Computed values

Compound  System  Functional  Remark  Number of contacts per unit area between film Ba and electrode Pd atoms [per nm²]  Shortest Ba(film)–Pd(electrode) distance [Å]  ⟨d⟩ of Ba(film)–Pd(electrode) contacts [Å]
shorted BaTiO₃-based FeCAP (P4mm phase, (001) orientation) with Pd(001) electrodes  16 cation planes thick, ending in TiO2 below and BaO above, fcc Pd strained to fit the film, abrupt single-domain model, polarized toward the top interface, reached by spontaneous reversal from the opposite polarity, at the interface that the polarization points toward  r2SCAN+rVV10  not checked against measurements  31.8  2.97  3.77